DFT results

## MoSi2(10-11) surface reaction CH3CH2CH2C* → CH3CH2CHC* + H* (hexagonal crystal structure, Si-terminated slab)
rev-vdW-DF2 results
r(C···H) of the scissile bond in the transition structure: 1.51 Å
TS imaginary mode frequency with a frozen slab (absolute value): 596 cm⁻¹
q_Bader(ads) at the TS: -1.63 e
ΔE_ZPE‡ for the forward reaction: -0.15 eV